Computed values

The band of the antisymmetric deformation of CH3 bonded to Mg and Si (mixed with the antisymmetric deformation of CH3 bonded to N; antisymmetric deformation of CH3 bonded to Si; 3 modes per cell) at the reacting site after the step SiMe3(NMe2) → SiMe3* + NMe2* on MgO(100), clean surface (supercell cross-section 1.4 nm²) was studied in r2SCAN+rVV10 (remark: the product may have lower forms), where its share of the named motion in the band equals 61 %.

Within scalar-relativistic Hartree-Fock, an isolated neutral Lu–Ta atom pair (lowest state found, referenced to the free atoms) (remark: not checked against measurements) is found to have an interaction energy (0.9 Å apart) of 434.2 eV and an interaction energy (1 Å apart) of 259.6 eV.

An O atom (bonded to 4 Zn; 2.76 Å from the defect) at interstitial H (charge -1; as H on metal; nearest metals Zn at 1.6 Å, Zn at 1.7 Å, Zn at 2.4 Å, Zn at 2.5 Å and In at 3.1 Å) in amorphous oxide of In and Zn in the atomic ratio 1:5 was studied in r2SCAN meta-GGA (remark: not checked against measurements; a learned potential made the glass; usually not the lowest form at this charge; without the cell's charged background, about 0.2 eV higher per unit of positive charge; with the core hole its sign may differ), where its initial-state O 1s binding-energy shift (relative to its element's mean in the defect-free film) equals 0.06 eV and its initial-state O 1s binding-energy shift (relative to the same atom without the defect) equals -0.10 eV.

Cr incorporated on the Ti sublattice (Cr_Ti) in anatase TiO2 (charge +1, spin 1/2, about Cs symmetry, nucleus: Ti with 6 O at 1.87 to 2.02 Å, 3.0 Å from the atom with the most spin, mean of 2 alike) was studied in r2SCAN on HSE06 geometries, where its net spin on the atom (in its Voronoi cell) equals 0.009 electrons.

Within PBEsol on HSE06 geometries, the Se–B complex (Se_Si–B_Si) in c-Si (charge 0, spin 1/2, about Cs symmetry, nucleus: Si with 3 Si at 2.34 to 2.35 Å and 1 Se at 2.51 Å, 4.02 Å from the atom with the most spin) (remark: probably depends on the cell's size) is found to have a net spin on the atom (in its Voronoi cell) of 0.080 electrons.

C on Si's site next to a vacancy of O in alpha-quartz SiO2 [P3221] (net spin 0 μB at charge 0 and 1 μB at charge -1, in a metastable form at charge 0) was studied in HSE06 hybrid DFT (remark: it has rearranged away from the named sites), where its transition level above valence band (0/-1) equals 5.20 eV and its transition level below conduction band (0/-1) equals 2.62 eV.

Within rev-vdW-DF2, the band of the O-H stretch of weakly hydrogen-bonded OH bonded to two Al (one mode per cell) at the reacting site after the step O-H* + SiPh(OMe)3 → O-SiPh(OMe)2* + MeOH on hydroxylated α-Al2O3(0001) slab bearing 15.3 bridging OH per square nanometer of surface (supercell cross-section 1.4 nm²) (remark: such values missed their lab check in r2SCAN+rVV10; the product may have lower forms) is found to have a harmonic wavenumber of 3658 cm-1.

An O atom (neighbours Ga at 1.88 Å (which has 5 O), Zn at 2.08 Å (4 O), Zn at 2.10 Å (5 O), In at 2.15 Å (5 O)) in amorphous indium gallium zinc oxide with an atomic ratio of In:Ga:Zn = 2:1:1 (defect-free, melt-quenched sample 7, broadened by 1 eV, energy scale aligned to the experimental peak of ZnO) was studied in r2SCAN with a full core hole (remark: such values missed their lab check; a learned potential made the glass), where its onset of the O K-edge absorption (where the cross-section reaches 0.25 Mb) equals 531.99 eV, its centroid of the O K-edge absorption (over 528 to 548 eV) equals 538.82 eV, its peak energy of the O K-edge absorption (1st of 3 peaks) equals 534.2 eV, its peak energy of the O K-edge absorption (2nd of 3 peaks) equals 537.7 eV and its peak energy of the O K-edge absorption (3rd of 3 peaks) equals 543.6 eV.

Ni incorporated on the Os sublattice (Ni_Os) in cubic OsAl [Pm-3m] was studied in r2SCAN meta-GGA, where its Bader charge of Ni equals -0.92 e, its magnetic moment of Ni equals 0 μB, its relaxation volume equals -2.4 Å³, its shortest Ni-Al distance equals 2.59 Å and its shortest Ni-Os distance equals 2.99 Å.

Within LAK on r2SCAN geometries, an O atom (bonded to 1 In and 2 Ga; 3.42 Å from the defect) at an O vacancy (charge +2; the missing O was bonded to 1 In and 2 Ga; nearest metals Ga at 2.2 Å, Ga at 2.3 Å, In at 2.5 Å, Ga at 2.8 Å and Ga at 3.6 Å) in amorphous oxide of In and Ga in the atomic ratio 1:1 (remark: such values missed their lab check; a learned potential made the glass) is found to have a quadrupole coupling C_Q of ¹⁷O of 5.39 MHz.

Within RPBE//rev-vdW-DF2, the elementary step SiCl4* → SiCl3* + Cl* on δ-phase Ni2Si(100) in the b < a < c axis setting (Ni termination) with O pre-adsorbed at 7.6 per nm² (cell cross-section 1.05 nm^2) (remark: the layer has a lower arrangement that the search missed; the surface itself rearranges; counts from the reactant's rearranged layer; may include a further rebuilding of the surface; the clean surface's value is doubtful; it binds differently on the clean surface) is found to have an energy of the transition state less that on the clean surface, both relative to the gas of 0.86 eV.

acetylacetonate (acac*) → CH3C(O)CHC(CH2)O* + H* over Al-terminated NiAl(100) (acac: acetylacetonate) was studied in r2SCAN+rVV10//rev-vdW-DF2 (remark: the same calculation in rev-vdW-DF2 missed its lab check), where its activation barrier from the adsorbed reactant equals 0.80 eV.

Within CCSD(T)//ωB97X-D3(BJ), the gas-phase dissociation Y(NHMe)3 → Y(NHMe)2 + NHMe (remark: not checked against measurements) is found to have a bond dissociation energy at 0 K of 3.82 eV.

Re incorporated on the Ga sublattice (Re_Ga) in α-GaN (charge +3, spin 1/2, about Cs symmetry, nucleus: Ga with 4 N at 1.91 to 2.08 Å, 3.25 Å from the atom with the most spin, mean of 2 alike) was studied in HSE06 hybrid DFT, where its quadrupole coupling eQVzz/h of ⁶⁹Ga equals 43.4 MHz, its field-gradient asymmetry η equals 0.23, its net spin on the atom (in its Voronoi cell) equals 0.012 electrons, its net s spin on the atom (in its PAW sphere) equals 0.004 electrons, its net p spin on the atom (in its PAW sphere) equals 0.009 electrons and its net d spin on the atom (in its PAW sphere) equals 0.002 electrons.

Within r2SCAN+rVV10, the reaction Ca-O + NH3 → Ca-NH2 + H-O of one molecule with one Ca-O bond in amorphous-phase CaMgSi2O6 (one typical bond of length 2.36 Å, attacked Ca linked to 6 O, leaving O linked to 1 Si, 1 Mg and 1 Ca making 104° and 129° with the bond) (remark: not checked against measurements; a learned potential made the glass; other bonds change too; the search is unsure in glasses with a metal) is found to have an energy of the molecule beside the bond before it reacts (relative to the free gas and the empty glass) of -0.49 eV.

Within DLPNO-CCSD(T)/CBS//B3LYP-D4 plus ωB97M-V/SMD solvation, the aqueous oxidation of the Si-H bond of SiH2(CH3)-H (a cluster model of hydrogen-rich SiC or SiCO) by peracetic acid (with 3 extra water molecules treated explicitly, 1 mol L⁻¹ etchant, oxidation via a multistep mechanism) (remark: this method missed its lab check) is found to have a Gibbs energy barrier at 25 °C (largest rise from the reactants or any minimum reached first) of 144.3 kJ/mol and a log10 of the Eyring rate per bond in s⁻¹ (25 °C, 1 mol/L of etchant) of -12.5.

A Ga atom (bonded to 4 O; 3.39 Å from the defect) at interstitial H (charge +1; as a hydroxyl; nearest metals In at 2.6 Å, In at 2.7 Å, In at 2.7 Å, Zn at 2.9 Å and Ga at 2.9 Å) in amorphous indium gallium zinc oxide with an atomic ratio of In:Ga:Zn = 5:1:6 was studied in LAK on r2SCAN geometries (remark: such values missed their lab check; a learned potential made the glass; includes a lasting rearrangement of the glass), where its quadrupole coupling C_Q of ⁷¹Ga equals 10.5 MHz.

Within r2SCAN meta-GGA, a Ga atom (bonded to 5 O at 1.87 to 2.15 Å) in amorphous In-Ga-Zn oxide (In:Ga:Zn = 1:1:4) (defect-free, quenched sample 6) (remark: such values missed their lab check; a learned potential made the glass) is found to have a quadrupole coupling C_Q of ⁷¹Ga of 11.6 MHz and a field-gradient asymmetry η of 0.36.

Fe replacing In near the interface of an amorphous HfO2 layer on amorphous In2O3 (3.0 Å into the a-In2O3 from interface 1) was studied in TASK (remark: one site in one model; one charge is only metastable; the glass itself may hold the carrier; includes a wider rearrangement of the stack; involves a charge at which the stack's own anions bond to each other), where its transition level above valence band of amorphous In2O3 (+4/+3) equals -0.99 eV.

the reaction Hf(NH2)Cp2* + H* → Hf(NH2)(Cp)* + CpH* on Hf/N-terminated HfN(100) was studied in RPBE//rev-vdW-DF2 (remark: the saddle is only one stage's, and another may be higher; a lower path, on which other bonds change too, may exist; the barrier may be far too high, as the path may not begin at the reactant's lowest pose; DFT didn't follow the whole path), where its activation barrier from the separately adsorbed reactants equals 2.01 eV.

Within DD-PBE0 on HSE06 geometries, a pair made of the H interstitial and vanadium incorporated on the Si sublattice in 4H-SiC (4H polytype, charge +1, spin 1/2, on the quasi-cubic site of Si, about C1 symmetry, nucleus: C with 3 Si at 1.86 Å and 1 V at 1.98 Å, 1.98 Å from the atom with the most spin) is found to have an isotropic ¹³C hyperfine coupling a of -11.2 MHz, an axial ¹³C hyperfine coupling b (A∥ = a + 2b) of 4.09 MHz and a net spin on the atom (in its Voronoi cell) of 0.027 electrons.

Within RPBE//rev-vdW-DF2, the surface reaction CH3CH2I(ads) → CH2CH2I(ads) + H(ads) on Cp-covered Mo(110) (2.3 Cp nm⁻²) (cell cross-section 1.75 nm^2) (remark: the clean surface's value is doubtful; the saddle is mainly another motion than the bond's breaking; the clean surface's cell may differ in width; further bonds break past the saddle) is found to have an energy of the transition state less that on the clean surface, both relative to the gas of 0.44 eV.

Within transition-state theory on RPBE//r2SCAN+rVV10, the reaction N2H4 → NH2* + NH2* (dissociative adsorption) on uncovered Au(111) surface (periodic surface cell, 1.16 nm²) (remark: r2SCAN+rVV10 missed its lab check on barriers) is found to have a log10 of the rate of crossing the barrier in s⁻¹ (from the gas at 1 Torr, per free site, 100 °C) of -17.7, a log10 of the rate of crossing the barrier in s⁻¹ (from the gas at 1 Torr, per free site, 200 °C) of -13.5, a log10 of the rate of crossing the barrier in s⁻¹ (from the gas at 1 Torr, per free site, 300 °C) of -10.7 and a log10 of the rate of crossing the barrier in s⁻¹ (from the gas at 1 Torr, per free site, 400 °C) of -8.7.

the surface step SiI3N(CH3)2* → N(CH3)2* + SiI3* on molybdenum/silicon-terminated tetragonal MoSi2(110) was studied in RPBE//rev-vdW-DF2 (remark: not checked against measurements), where its reaction energy (each species adsorbed separately) equals -0.31 eV.